| formula | system | method | calculated thin-slab band gap including surface states before the reaction [eV] | calculated thin-slab Eg including surface states after reaction and desorption of any gaseous byproduct [eV] |
|---|---|---|---|---|
| α-cristobalite SiO2(101) with a single-silanol density of 4.9 nm⁻² | reaction O-H* + SiMe(NMe2)3 → O-SiMe(NMe2)2* + HNMe2 (first ligand exchange), simulation cell of area 1.63 nm² | r²SCAN+rVV10 | 6.71 | 3.96 |